DFT results

* HfN$_{6}$Zr$_{5}$ (Pmmm): PBEsol heat of formation -1.97 eV/atom